Computed values

Crystal; System; Theory; Remark; Molybdenum 3d5/2 electron binding energy below the Fermi level after calibration against a single experimental peak [eV]; ΔE_B(Mo 3d5/2) relative to the substrate line [eV]
O(2×1)/Mo(110) with threefold-hollow adsorption at θ_O = 0.5; "surface Mo atom (bonded to 2 O and 10 Mo, and to O and C of the adsorbate; 1.0 Å below the adsorbate-free surface's top heavy atom) beside intact adsorbed Mo(CO)6, adsorbed at a surface density of 0.89 × 10¹⁴ per cm²"; PBEsol ΔSCF on r2SCAN+rVV10 geometries; "its lab check passed, but had no case like this; at best metastable, as a reacted form is lower"; 228.35; 0.45